DFT results

| compound | method | remark | mass density ρ_m [g/cm3] | elastic modulus (E) [GPa] | mean coordination number (MCN) | average bond length d_avg [Å] | per-atom formation energy [eV per atom] |
|---|---|---|---|---|---|---|---|
| a-Te₅₆Sb₂₁Ag₁₅Se₈ | r2SCAN+rVV10 | a learned potential made the glass | 6.282 | 26.2 | 3.35 | 2.861 | 2.18e-05 |